Calculated properties

According to PBEsol on rescaled r2SCAN geometries, a free-standing 0.8 nm thick (10-10) film of Al3 Pt2 in P3̄m1, #164 (7 atomic layers, symmetric Al termination) has an electronic density of states at the Fermi energy, N(E_F) of 0.133 states/(eV atom). According to PBEsol on rescaled r2SCAN geometries, a free-standing 0.84 nm thick (100) film of Al1 Cu3 in Pmmn, #59 (a shorter than b, 4 atomic layers) has an electronic density of states at the Fermi energy, N(E_F) of 0.370 states/(eV atom). At the r2SCAN on PBEsol geometries level, randomly placed Hf atoms on Al sites in Al in Fm3̄m, #225 (defect-to-lattice-site ratio 2.9:100) shows an electronic density of states at the Fermi energy, N(E_F) of 0.40 states/(eV atom). According to r²SCAN, a free-standing 2.97 nm thick (110) film of Al1 Os1 in Pm3̄m, #221 (number of atomic layers N = 14) has an electronic density of states at the Fermi energy, N(E_F) of 0.682 states/(eV atom). According to PBEsol + non-self-consistent spin-orbit coupling on rescaled r2SCAN geometries, a free-standing 1.3 nm thick (0001) film of N1 Ta1 in P6̄m2, #187 (9 atomic layers, Ta-terminated on both sides, ordered N adlayer of 6.7 atoms/nm² on the top surface) (remark: a slightly lower magnetic state may exist) has a DOS at E_F per conductor atom of 0.305 states/(eV atom). According to r2SCAN on PBEsol geometries, randomly placed Rh atoms on Ir sites in Ir in Fm3̄m, #225 (defect-to-lattice-site ratio 25.0:100) has an electronic density of states at the Fermi energy, N(E_F) of 0.88 states/(eV atom). At the r2SCAN on PBEsol geometries level, randomly placed Re atoms on Al sites in Al1 Ru1 in Pm3̄m, #221 (defect-to-lattice-site ratio 11.8:100, corresponding to 24% of the aluminum positions) shows an electronic density of states at the Fermi energy, N(E_F) of 0.35 states/(eV atom). At the r²SCAN level, a free-standing 0.7 nm thick (112) film of Al3 Hf1 in I4/mmm, #139 (D0₂₂ (tI8) structure, thickness 3 atomic layers) shows an electronic density of states at the Fermi energy, N(E_F) of 0.613 states/(eV atom).